Simulation summary

transition-state theory on HSE06-D3(BJ)//r2SCAN+rVV10 predicts that the reaction [C5H7O2]* + Hf(NEtMe)4 → NEtMe* + [C5H7O2]Hf(NEtMe)3* (Hf(NEtMe)4 = tetrakis(ethylmethylamido)hafnium) at a full inhibitor layer of acetylacetone (enol) (bound by Hacac + OH* → C5H7O2* + H2O; 3.3 per nm²), less one molecule per cell, on a-HfO2 (6.7 OH/nm²) (at a gas pressure of 10 Pa, in a 1.19 nm² simulation cell) (remark: not checked against measurements; crowded by its periodic images; from a constrained structure, not a true saddle; one patch of a glass that a learned potential made; with estimated vibrations) has a log10[k(250 °C)/s⁻¹] for the adsorbed precursor state reacting of -15.7. transition-state theory on optB88-vdW//r2SCAN+rVV10 gives the reaction HfCp(NMe2)3 → Hf(C5H5)(NMe2)2* + NMe2* (HfCp(NMe2)3 = (cyclopentadienyl)tris(dimethylamido)hafnium) at a full inhibitor layer of butylphosphonic acid (bound by BuPO3H2 → PC4H10O3* + ½ H2; 5.4 per nm²) on bare Cu(111) (1.48 nm² cell, gas at 10 Pa) (remark: not checked against measurements; a surface atom is drawn up, over an unknown barrier; from a constrained structure, not a true saddle; its electronic state is in doubt; the inhibitors move aside, over an unknown barrier; with estimated vibrations) a log10[k(250 °C)/s⁻¹] for the adsorbed precursor state reacting of -23.1. transition-state theory on HSE06-D3(BJ)//r2SCAN+rVV10 gives the reaction Ru(tmm)(CO)3 → Ru(tmm)(CO)2* + CO (Ru(tmm)(CO)3 = tricarbonyl(trimethylenemethane)ruthenium) at a full inhibitor layer of acetic acid (bound by AcOH + NH2* → C2H3O2* + NH3; 4.3 per nm²) on amorphous Si3N4 with surface densities of 4.3 NH2 and 4.3 NH per nm² (at a gas pressure of 10 Pa, in a 1.16 nm² simulation cell) (remark: not checked against measurements; a spectator ligand has slipped on or left its metal; from a constrained structure, not a true saddle; its edge-sharing tetrahedra may be unusually reactive; one patch of a glass that a learned potential made; the constraint may raise the top; the slab has a lower form; the true top may be higher; with estimated vibrations) a log10[k(250 °C)/s⁻¹] for the adsorbed precursor state reacting of -10.2. transition-state theory on ωB97M-V//r2SCAN+rVV10 predicts that the reaction [C4H12NSi]* + Mo(CO)6 → [C4H12NSi]Mo(CO)5* + CO at a full inhibitor layer of bis(dimethylamino)dimethylsilane (bound by SiMe2(NMe2)2 + H* → SiC4H12N* + C2H7N; 1.8 per nm²) on a-Al2O3 (7.2 OH/nm²) (at a gas pressure of 10 Pa, in a 1.11 nm² simulation cell) (remark: not checked against measurements; an unconfirmed saddle; one patch of a glass that a learned potential made; the slab has a lower form; with estimated vibrations) has a log10[k(250 °C)/s⁻¹] for the adsorbed precursor state reacting of -6.7. transition-state theory on optB88-vdW//r2SCAN+rVV10 predicts that the reaction MoOF4 → MoOF3* + F* at a full inhibitor layer of butanethiol (bound by BuSH → C4H9S* + ½ H2; 5.9 per nm²), less one molecule per cell, on bare molybdenum(110) (at a gas pressure of 10 Pa, in a 1.54 nm² simulation cell) (remark: not checked against measurements; from a constrained structure, not a true saddle; the adsorbed precursor is ionized, so this holds only at about one per cell; the inhibitors move aside, over an unknown barrier; the top may be a constrained point on the way into the layer; with estimated vibrations) has a log10[k(400 °C)/s⁻¹] for the adsorbed precursor state reacting of 8.5. transition-state theory on HSE06-D3(BJ)//r2SCAN+rVV10 gives the reaction H2 → H* + H* on amorphous MoO3 with 4.1 OH per nm² (a model of molybdenum's native oxide) (1.46 nm² cell, gas at 10 Pa) (remark: r2SCAN+rVV10 missed its lab check on barriers; one patch of a glass that a learned potential made; with estimated vibrations) a log10[k(250 °C)/s⁻¹] for the adsorbed precursor state reacting of -4.6. transition-state theory on optB88-vdW//r2SCAN+rVV10 gives the reaction MoO2Cl2 → MoO2Cl* + Cl* at a full inhibitor layer of ethanol (bound by EtOH → C2H5O* + H*; 5.1 per nm²) on bare TiSi2(001) in the C54 phase (at a gas pressure of 10 Pa, in a 1.57 nm² simulation cell) (remark: not checked against measurements; from a constrained structure, not a true saddle; the slab has a lower form; the top may be a constrained point on the way into the layer; with estimated vibrations) a log10[k(400 °C)/s⁻¹] for the adsorbed precursor state reacting of 9.1. transition-state theory on ωB97M-V//r2SCAN+rVV10 predicts that the reaction O-[C3H9Si]* + Ru(EtCp)2 → O-Ru(EtCp)* + [C3H9Si]EtCp (Ru(EtCp)2 = bis(ethylcyclopentadienyl)ruthenium) at a full inhibitor layer of (dimethylamino)trimethylsilane (bound by SiMe3(NMe2) + H* → SiC3H9* + C2H7N; 2.8 per nm²) on a-SiO2 (4.1 OH/nm²) (at a gas pressure of 10 Pa, in a 1.45 nm² simulation cell) (remark: not checked against measurements; from a constrained structure, not a true saddle; one patch of a glass that a learned potential made; the slab has a lower form; with estimated vibrations) has a log10[k(250 °C)/s⁻¹] for the adsorbed precursor state reacting of -37.4. transition-state theory on HSE06-D3(BJ)//r2SCAN+rVV10 predicts that the reaction O-H* + HfCpCl3 → O-HfCl3* + CpH (HfCpCl3 = trichloro(cyclopentadienyl)hafnium) on amorphous TiO2 with 4.1 OH per nm² (1.46 nm² cell, gas at 10 Pa) (remark: r2SCAN+rVV10 missed its lab check on sticking probabilities; one patch of a glass that a learned potential made; with estimated vibrations) has a log10[k(250 °C)/s⁻¹] for the adsorbed precursor state reacting of 1.5. transition-state theory on optB88-vdW//r2SCAN+rVV10 predicts that the reaction Si(nBu)(OH)3 → Si(nBu)(OH)2* + OH* (Si(nBu)(OH)3 = butyltrihydroxysilane) on clean TiN(100) (at a gas pressure of 10 Pa, in a 1.16 nm² simulation cell) (remark: r2SCAN+rVV10 missed its lab check on sticking probabilities; with estimated vibrations) has a log10[k(250 °C)/s⁻¹] for the adsorbed precursor state reacting of 7.0. transition-state theory on HSE06-D3(BJ)//r2SCAN+rVV10 gives the reaction Ru(tmm)(CO)3 → Ru(tmm)(CO)2* + CO (Ru(tmm)(CO)3 = tricarbonyl(trimethylenemethane)ruthenium) at a full inhibitor layer of trimethoxy(propyl)silane (bound by Si(nPr)(OMe)3 + H* → SiC5H13O2* + CH4O; 2.0 per nm²) on amorphous WO3 with 4.1 OH/nm² (model of the native oxide on W) (at a gas pressure of 10 Pa, in a 1.46 nm² simulation cell) (remark: not checked against measurements; an unconfirmed saddle; one patch of a glass that a learned potential made; with estimated vibrations) a log10[k(250 °C)/s⁻¹] for the adsorbed precursor state reacting of -7.8. transition-state theory on rev-vdW-DF2//r2SCAN+rVV10 gives the reaction [C4H9S]* + Hf(OiPr)4 → OiPr* + [C4H9S]Hf(OiPr)3 (Hf(OiPr)4 = tetraisopropoxohafnium) at a full inhibitor layer of butanethiol (bound by BuSH → C4H9S* + ½ H2; 5.7 per nm²) on bare ruthenium(0001) (at a gas pressure of 10 Pa, in a 1.57 nm² simulation cell) (remark: not checked against measurements; a structure isn't fully relaxed; a surface atom is drawn up, over an unknown barrier; an inhibitor lifts off the surface, over an unknown barrier; from a constrained structure, not a true saddle; with estimated vibrations) a log10[k(250 °C)/s⁻¹] for the adsorbed precursor state reacting of -56.3. transition-state theory on rev-vdW-DF2//r2SCAN+rVV10 predicts that the reaction [S]* + Ta(NtBu)(NMe2)3 → NMe2* + [S]Ta(NtBu)(NMe2)2 (Ta(NtBu)(NMe2)3 = (tert-butylimido)tris(dimethylamido)tantalum) at a full inhibitor layer of butanethiol (bound by BuSH → C4H9* + S* + ½ H2; 2.7 per nm²), less one molecule per cell, on bare tungsten(110) (at a gas pressure of 10 Pa, in a 1.48 nm² simulation cell) (remark: not checked against measurements; with estimated vibrations) has a log10[k(250 °C)/s⁻¹] for the adsorbed precursor state reacting of 8.4. transition-state theory on HSE06-D3(BJ)//r2SCAN+rVV10 predicts that the reaction [C6H5N]H* + HfCl4 → [C6H5N]HfCl3* + HCl at a full inhibitor layer of aniline (bound by aniline + OH* → C6H6N* + H2O; 2.3 per nm²) on hydroxylated ZrO2(-111) in the monoclinic phase, with 4.5 bridging OH/nm² (at a gas pressure of 10 Pa, in a 1.33 nm² simulation cell) (remark: not checked against measurements; a higher saddle may lie on the way; from a constrained structure, not a true saddle; the true top may be higher; with estimated vibrations) has a log10[k(250 °C)/s⁻¹] for the adsorbed precursor state reacting of 2.1. transition-state theory on HSE06-D3(BJ)//r2SCAN+rVV10 gives the reaction Ru(C6H6)(chd) → RuC12H14(H)* (in which its Ru-C bond parts, with what it took from the surface in brackets; Ru(C6H6)(chd) = (benzene)(1,3-cyclohexadiene)ruthenium) on silicon (100) surface, 2×1 dimer reconstruction, with one hydrogen atom on each dimer atom (at a gas pressure of 10 Pa, in a 1.18 nm² simulation cell) (remark: r2SCAN+rVV10 missed its lab check on sticking probabilities; a lower path may exist; with estimated vibrations) a log10[k(250 °C)/s⁻¹] for the adsorbed precursor state reacting of -1.0. transition-state theory on rev-vdW-DF2//r2SCAN+rVV10 predicts that the reaction [C5H7O2]* + Hf(NMe2)4 → NMe2* + [C5H7O2]Hf(NMe2)3* (Hf(NMe2)4 = tetrakis(dimethylamido)hafnium) at a full inhibitor layer of acetylacetone (enol) (bound by Hacac → C5H7O2* + ½ H2; 2.7 per nm²), less one molecule per cell, on bare cobalt(0001) (at a gas pressure of 10 Pa, in a 1.47 nm² simulation cell) (remark: not checked against measurements; from a constrained structure, not a true saddle; with estimated vibrations) has a log10[k(250 °C)/s⁻¹] for the adsorbed precursor state reacting of 8.8.